Calculated properties

formula, system, method, remark, Arrhenius activation energy of the reaction from the adsorbed state at 250 °C [eV], "lg(k/s⁻¹) for the reaction starting from the adsorbed state, 250 °C", log10 of the back-reaction rate constant in s⁻¹ at 250 °C, log10 of the reactive sticking probability at 250 °C
"Si(100)-(2×1), with one NH2 and one H on each dimer, and every NH2 on the same side of the row", "reaction [C4H9S]* + Ru(tmm)(CO)3 → [C4H9S]Ru(tmm)(CO)2* + CO (Ru(tmm)(CO)3 = tricarbonyl(trimethylenemethane)ruthenium) at a full inhibitor layer of butanethiol (bound by BuSH + NH2* → C4H9S* + NH3; 3.4 per nm²), less one molecule per cell,, 1.18 nm² cell, gas at 10 Pa", transition-state theory on rev-vdW-DF2//r2SCAN+rVV10, not checked against measurements; an unconfirmed saddle; with estimated vibrations, 1.84, -4.1, 9.1, -17.4